Calculated properties

Within r²SCAN, interstitial H in amorphous In2O3 (in cells of 150 atoms) (150-atom model no. 1) (remark: a learned potential made the glass; not checked against measurements) is found to have a ⟨E⟩ over all O sites minus E of the most stable configuration found, charge state +1 of 0.72 eV and a SD of the energy over all O sites, q = +1 of 0.36 eV.